Computed values

Task: estimate the GGA-PBEsol result for Cr$_{2}$HgN in Pmmn, No. 59.
Answer: net spin moment 0.6 μB/atom

Task: estimate the TM result for Fe$_{2}$Ir$_{3}$ in C2/m, No. 12 (magnetic ordering: UUD).
Answer: net spin moment 0.3 μB/atom

Q: What does OFR2 give for MnNiPtRh in Pmmm, No. 47?
A: The net spin moment is 1.0 μB/atom.

Task: estimate the r²SCAN result for Ce$_{2}$CuRuSi$_{2}$ in P-4m2, No. 115 (+1.5% biaxial strain parallel to (001)).
Answer: net spin moment 0.4 μB/atom

Task: estimate the GGA-PBEsol result for LaNiO4 in P-1.
Answer: net spin moment 0.2 μB/atom

Q: What does r²SCAN give for Fe$_{8}$PdPt in Cmmm, No. 65?
A: The net spin moment is 2.3 μB/atom.

Task: estimate the PBEsol+SOC result for B$_{2}$CNi$_{2}$U in I4/mmm, No. 139 (+2.25% uniaxial deformation along [110], cell otherwise fixed).
Answer: net spin moment 0.0 μB/atom

Task: estimate the LDA result for FeMnS$_{2}$ in P-4m2, No. 115 (-1% biaxial strain parallel to (001)) (remark: not the ground state).
Answer: net spin moment 0.1 μB/atom